Crystal, Case, Theory, Wiberg index of the scissile Ge–H bond to the leaving group, IAO-derived charge of the germanium center [e], Leaving-hydrogen IAO charge [e], Wiberg bond index of the forming Ge–O bond
transition state in the aqueous cleavage of the Ge-H bond of GeH2(SiH3)-H (a cluster model of SiGe) by acid hydrolysis with H3O⁺, "3 further explicit waters, etchant at 1 mol/L, direct path with no adduct; at this point: Ge-O forms, Ge-H breaks and 2 H transfers", ωB97M-V/SMD//B3LYP-D4, 0.39, 0.45, -0.14, 0.24